First-principles data

crystal	case	functional	remark	result
reaction PhEt* → cyclo[C(CHCH3)CHCHCHCHCH]* + H* on Mo(110)	PhEt: ethylbenzene	rev-vdW-DF2	-	C-H bond length in the transition state (breaking bond) 1.47 Å; imaginary frequency of the transition state (magnitude, rigid slab) 843 cm^-1; net Bader charge of the adsorbate at the transition state -1.06 e; zero-point energy contribution to the forward activation barrier -0.13 eV
tetragonal (P42/nmc) HfO2 with uncompensated vacancies on 3.12% of the O sites	clamped to the polar phase's (111) plane at +2% biaxial strain, in its own lowest orientation, Hf32O62 cell	r2SCAN+rVV10	not checked against measurements; the tetragonal cell is distorted, and is tetragonal only on average	minimum pseudocubic lattice parameter 5.055 Å; median of the three pseudocubic lattice parameters 5.077 Å; pseudocubic long-axis length 5.206 Å
the gas-phase ion-pair formation e⁻ + V(O)Me3 → VMe3⁺ (rearranged) + O⁻ + e⁻	-	ωB97M-V//ωB97X-D3(BJ)	not checked against measurements; unsure, as CCSD(T) disagrees	E_th (thermochemical, 0 K) 11.30 eV
crystalline Si3Ge (P-4m2) with 7.5×10²⁰ cm⁻³ of Ga impurities at 2.08% Si-site occupancy	ordered alloy, periodic array of neutral dopants, site beside 2 Si and 2 Ge, at the undoped r2SCAN lattice, site symmetry mm2, no spin-orbit coupling	TASK on r2SCAN geometries	the same calculation in HSE06 missed its lab check; another form is close in energy, and other methods may prefer it	calculated E_g(doped) − E_g(undoped), taken between host-like band edges -0.055 eV
gaseous GaH2(NHtBu)	name: (tert-butylamido)dihydridogallium	r2SCAN-D4//ωB97X-D3(BJ)	not checked against measurements	adiabatic ionization energy (AIE) 7.93 eV
amorphous Si3N4 with 4.3 NH2 and 4.3 NH per nm²	bis(cyclopentadienyl)dimethylhafnium adsorbed on a full inhibitor layer of acetylacetone (enol) (bound by Hacac + NH2* → C5H7O2* + NH3; 3.4 per nm²), less one molecule per cell,, 1.16 nm² cell	r2SCAN+rVV10	not checked against measurements; one patch of a glass that a learned potential made; the slab has a lower form	adsorption energy of the intact molecule, negative when bound -0.82 eV
MoOCl4(a) → MoOCl3(a) + Cl(a) on the Si-terminated (110) face of Mo3Si	-	harmonic transition-state theory on rev-vdW-DF2	this method missed its lab check on barriers	lg(k_fwd/s⁻¹) at 200 °C 11.8; lg(k_fwd/s⁻¹) at 300 °C 11.9; lg(k_fwd/s⁻¹) at 400 °C 12.0; log10 k_b (s⁻¹ per site, unit coverages) at 300 °C 7.8; log10 of the probability of reaction per surface impingement from the gas at 300 °C 0.0
reaction IrO(Cp)* → Ir(Cp)* + O* on Ir(211)	-	rev-vdW-DF2	this method missed its lab check	activation energy from the adsorbed reactant 0.35 eV
H2O2 on unpassivated, bare Ti(0001)	coverage 0.84 per nm², reacted: split into 2 × OH (on Ti), 1 O-O bond opened	r2SCAN+rVV10	the slab's magnetism is unchecked; the slab's magnetism is probably much exaggerated; some Bader basins are ill defined	total Bader charge on the initial adsorbate atoms -1.52 e
clean Ru(0001)	reaction RuO4 → RuO3* + O* at a full inhibitor layer of pyridine (bound by pyridine → pyridine*; 2.5 per nm²), cell footprint 1.57 nm²	r2SCAN+rVV10	not checked against measurements; other bonds change too	ΔE, separated reactants → adsorbed products -3.53 eV
amorphous In-Zn oxide (In:Zn = 2:1)	O atom (bonded to 4 In; 2.91 Å from the defect) at an O vacancy (charge +2; the missing O was bonded to 3 In and 1 Zn; nearest metals In at 2.1 Å, In at 2.2 Å, Zn at 2.3 Å, In at 2.7 Å and Zn at 3.2 Å)	HSE06 on r2SCAN geometries	such values missed their lab check; a learned potential made the glass; includes a lasting rearrangement of the glass; the sign means little, as η is near 1	nuclear quadrupole coupling constant C_Q of ¹⁷O -1.39 MHz
gaseous GeCl3(O2CH)⁻	doublet, anion of: trichloro(formato)germane	ωB97X-D3(BJ)	-	minimum Cl-Ge-O angle 85 deg; θ_max(Cl–Ge–O) 146 deg; O–Ge–O angle 50 deg